DFT results

We ran GW (G0W0@PBE) on WSeTe (P63mc) and found that its calculated bandgap energy is 1.1 eV.

We ran LDA on Ag6InSn (P4/mmm) (uniaxial strain ∥ [001]: +2%, transverse dimensions constant) and found that its calculated bandgap energy is 0.0 eV.

Experiment gives unstrained SiC (21R, R3m) a band gap of 2.86 eV (exciton energy gap, at 4.2 or 6 K). We ran GFN1-xTB (tight binding) on 21R-silicon carbide (strained +6.75% in shear between [11-20] and [1-100]) and found that its calculated bandgap energy is 1.8 eV.

As measured, Hf0.5Ti0.5O2 (orthorhombic, Pbcn) has an optical gap of 3.42 eV (film, annealed, indirect allowed transition, XPS Hf:Ti 0.38:0.62, optical absorption). When ordered Hf0.5Ti0.5O2 (C2/m) (ε_biax = +1% in the (010) plane) is calculated with optB88-vdW, the calculated bandgap energy is 2.7 eV.

When AgNi2Al (F-43m) is calculated with optB88-vdW, the calculated bandgap energy is 0.0 eV.

We ran GGA-PBEsol on GaB3P4 (P-43m) and found that its calculated bandgap energy is 0.3 eV.

When Al3As2Sb (P3m1) (using the Ga3As2Sb cell parameters) is calculated with GGA-PBE, the calculated bandgap energy is 0.8 eV.

Experiment gives SnO2 (phase not stated) a band gap of 3.5 eV (approximate value, undoped n-type). When stannic oxide (SnO2) (C2221) is calculated with vdW-DF-cx, the calculated bandgap energy is 1.9 eV.

When MnPtCo6 (P4/mmm) is calculated with revPBE (remark: not the ground state), the calculated bandgap energy is 0.0 eV.

We ran LDA on Pb2OF2 (Cmmm) and found that its calculated bandgap energy is 1.3 eV.

Experimentally, Ag2S (P21/c) has a band gap of 1.1 eV. When Ag2S (Cmcm) (started as P21/c) is calculated with HSE, the calculated bandgap energy is 2.3 eV.

We ran HSE06@PBE on Ba2LaSbO6 (R-3) and found that its calculated bandgap energy is 5.9 eV.